Calculations on NbZn₂Ga (space group P4/mmm) with GGA-PBEsol yield a resistivity of a square wire of width 8 nm at room temperature of 26.7 μΩ-cm. With GGA-PBEsol, we obtain for Zr2TiB6 (space group P6/mmm) a resistivity of a square wire of width 8 nm at room temperature of 28.7 μΩ-cm. With GGA-PBEsol, we obtain for CaMgNi2H6 (space group Fm-3m) a resistivity of a square wire of width 8 nm at room temperature of 10.8 μΩ-cm. Calculations on scandium monoselenide (space group P6₃/mmc) with GGA-PBEsol yield a resistivity of a square wire of width 8 nm at room temperature of 68.7 μΩ-cm. With GGA-PBEsol, we obtain for fluorite-type CuAl2 (space group Fm-3m) a resistivity of a square wire of width 8 nm at room temperature of 13.3 μΩ-cm. With GGA-PBEsol, we obtain for Zr₃B₄S (space group P6₃/mmc) a resistivity of a square wire of width 8 nm at room temperature of 32.0 μΩ-cm. Calculations on ScHfN₂ (space group P4/mmm) with GGA-PBEsol yield a resistivity of a square wire of width 8 nm at room temperature of 17.7 μΩ-cm. Calculations on Sc₂HfTaOs₄ (space group P4/mmm) with GGA-PBEsol yield a resistivity of a square wire of width 8 nm at room temperature of 19.1 μΩ-cm. With GGA-PBEsol, we obtain for CuBe (space group Pm3̄m) a resistivity of a square wire of width 8 nm at room temperature of 10.0 μΩ-cm. Calculations on MoRuB4 (space group Pmmn) with GGA-PBEsol yield a resistivity of a square wire of width 8 nm at room temperature of 10.7 μΩ-cm. Calculations on RuRh₃In₄ (space group Im3̄m) with GGA-PBEsol yield a resistivity of a square wire of width 8 nm at room temperature of 44.0 μΩ-cm. With GGA-PBEsol, we obtain for K₂Pt₂Ge (space group Immm) a resistivity of a square wire of width 8 nm at room temperature of 20.0 μΩ-cm.